Simulation summary

[ωB97X-D3(BJ)] transition state for HfI₄ + Si(NH₂)₃ → HfI₃ + SiI(NH₂)₃ in the gas phase, doublet path; second reactant: a molecular model of a K centre, which is a threefold Si with an unpaired electron; surface modeled: silicon nitride (remark: another of the model's groups binds in the highest saddle, which may lie too low): net spin population on the first reactant fragment = 0.75
[PBE0-D3(BJ)] gas-phase reaction In(acnac)3 → In(acnac)2 + acnac, acnac: 4-methylamino-3-penten-2-onato: In-N bond length to the leaving ligand in the reactant = 2.231 Å, In-O bond length to the leaving ligand in the reactant = 2.181 Å, total Mayer-Wiberg bond order to the leaving ligand = 0.79, net charge on the dissociating ligand in the undissociated reactant from Bader analysis = -0.68 e, electronic dissociation energy to frozen fragments = 418 kJ/mol